First-principles data

α-Al₂O₃, O interstitial, charge -1, spin 1/2, about C2 symmetry, nucleus: Al with 7 O at 1.85 to 2.14 Å, 1.85 Å from the atom with the most spin, mean of 2 alike by hybrid DFT (HSE06) (remark: this charge is never the stable one) -> e²qQ/h of ²⁷Al 2.27 MHz, EFG asymmetry (V_xx − V_yy)/V_zz 0.52, site spin magnetisation (Voronoi-cell integration) -0.008 electrons, s-orbital spin population in the atom's PAW sphere -0.004 electrons, spin-up minus spin-down p occupation in the atom's PAW sphere -0.004 electrons